First-principles data

According to r2SCAN+rVV10, the reaction Y-O + HCl → Y-Cl + H-O of one molecule with one Y-O bond in amorphous Y2O3 (at one 2.32 Å bond picked for a low transition state, with the attacked Y bonded to 6 O, and the leaving O to 3 Y at angles of 96° and 131° to the bond, in the product) (remark: a learned potential made the glass; other bonds change too; the molecule falls apart with no barrier) has a Bader atomic charge Q of the attacked yttrium centre of 2.17 e, a QTAIM charge of the leaving O atom of -1.42 e, a Bader charge on the Cl atom of the molecule of -0.79 e and a Bader charge on the transferred H atom of 0.62 e.